First-principles data

Experimentally, Ga2O3 (α, R-3c) has a density of 6480 kg/m³. Experimentally, Ga2O3 (β, monoclinic, C2/m) has a cohesive energy of 4.9031 eV per atom (0 K). At the DFT-r2SCAN level, gallium(III) oxide (Ga$_2$O$_3$) (space group P6$_3$mc) shows a theoretical density of 6.11 g cm⁻³ and an atomisation energy per atom of 4.90 eV per atom.
According to DFT-r2SCAN, Co$_6$Pd$_2$B (space group P4/mmm) has a theoretical density of 8.96 g cm⁻³, an E$_{hull}$ (compound itself excluded from the hull) of 211 meV atom⁻¹, an atomisation energy per atom of 4.64 eV per atom and a total DOS at the Fermi energy of 0.68 per eV per atom.
At the DFT-r2SCAN level, ScSi$_3$N$_5$ (space group P2$_1$/m) shows a theoretical density of 3.40 g cm⁻³, an E$_{hull}$ (compound itself excluded from the hull) of 77 meV atom⁻¹ and an atomisation energy per atom of 6.07 eV per atom.
According to optB86b-vdW, PbInTe (space group R$\bar{3}$m) has a theoretical density of 6.53 g cm⁻³, an E$_{hull}$ (compound itself excluded from the hull) of 247 meV atom⁻¹ and a total DOS at the Fermi energy of 0.20 per eV per atom.
At the r2SCAN+rVV10 level, MgSn$_3$As$_2$Br$_2$ (space group P$\bar{3}$m1) shows a theoretical density of 5.08 g cm⁻³, an E$_{hull}$ (compound itself excluded from the hull) of 98 meV atom⁻¹, an atomisation energy per atom of 3.26 eV per atom and a total DOS at the Fermi energy of 0.22 per eV per atom.
According to DFT-r2SCAN, Al$_2$RuO$_5$ (space group Pnna) has a theoretical density of 5.19 g cm⁻³, an E$_{hull}$ (compound itself excluded from the hull) of 173 meV atom⁻¹, an atomisation energy per atom of 5.80 eV per atom and a total DOS at the Fermi energy of 0.11 per eV per atom.
According to DFT-r2SCAN, LaPd$_6$Si$_3$ (space group P42$_1$2) has a theoretical density of 8.35 g cm⁻³, an E$_{hull}$ (compound itself excluded from the hull) of 191 meV atom⁻¹, an atomisation energy per atom of 4.88 eV per atom and a total DOS at the Fermi energy of 0.48 per eV per atom.
At the r2SCAN+rVV10 level, HfFe$_3$Ag$_2$As$_4$ (space group R$\bar{3}$m) shows a theoretical density of 8.24 g cm⁻³, an E$_{hull}$ (compound itself excluded from the hull) of 150 meV atom⁻¹, an atomisation energy per atom of 4.17 eV per atom and a total DOS at the Fermi energy of 0.37 per eV per atom.
At the r2SCAN+rVV10 level, Pb$_3$Se$_2$Cl$_2$ (space group C2/m) shows a theoretical density of 6.62 g cm⁻³, an E$_{hull}$ (compound itself excluded from the hull) of 71 meV atom⁻¹ and an atomisation energy per atom of 3.42 eV per atom.
According to r2SCAN+rVV10, In3NbS6 (space group P21/m) has a theoretical density of 4.68 g cm⁻³, an E$_{hull}$ (compound itself excluded from the hull) of 12 meV atom⁻¹ and an atomisation energy per atom of 4.22 eV per atom.
According to DFT-r2SCAN, BaHfAl (space group Cmcm) has a theoretical density of 5.39 g cm⁻³, an E$_{hull}$ (compound itself excluded from the hull) of 35 meV atom⁻¹, an atomisation energy per atom of 4.28 eV per atom and a total DOS at the Fermi energy of 0.52 per eV per atom.
According to DFT-r2SCAN, CoPd5Pb2Bi2Se4 (space group P1) has a theoretical density of 9.36 g cm⁻³, an E$_{hull}$ (compound itself excluded from the hull) of 44 meV atom⁻¹, an atomisation energy per atom of 3.62 eV per atom and a total DOS at the Fermi energy of 0.29 per eV per atom.
According to DFT-PBEsol, Zr3V2CrAs3 (space group I4/mmm) has a theoretical density of 7.48 g cm⁻³, an E$_{hull}$ (compound itself excluded from the hull) of 44 meV atom⁻¹ and a total DOS at the Fermi energy of 0.72 per eV per atom.
According to DFT-r2SCAN, MnCu$_2$ (space group C2/m) has a theoretical density of 8.14 g cm⁻³, an atomisation energy per atom of 3.70 eV per atom and a total DOS at the Fermi energy of 0.348 per eV per atom.
At the DFT-r2SCAN level, HfAsN$_3$ (space group C2/m) shows a theoretical density of 8.12 g cm⁻³ and an atomisation energy per atom of 5.34 eV per atom.
Experimentally, CaSc2O4 (Pnma) has a density of 3.89 g/cm³. At the DFT-r2SCAN level, calcium scandate (CaSc$_2$O$_4$) (space group C2/m) shows a theoretical density of 3.82 g cm⁻³, an E$_{hull}$ (compound itself excluded from the hull) of 71 meV atom⁻¹ and an atomisation energy per atom of 6.69 eV per atom.